DFT results

r²SCAN+SOC predicts that a Zn<sub>Ga</sub><sup>×</sup> center (site 1 of 5) in Ca2 Ga7 Zn1 (P-4m2, no. 115) (30-atom cell, from the pure elements) (remark: doubtful: it includes the strain energy of another functional's geometry) has a defect formation energy of 0.0 eV.
r²SCAN+SOC gives a C<sub>i</sub><sup>×</sup> center in C3 Hf4 O1 (Cmmm, no. 65) (32-atom cell, from the pure elements) (remark: doubtful: it includes the strain energy of another functional's geometry) a defect formation energy of 3.7 eV.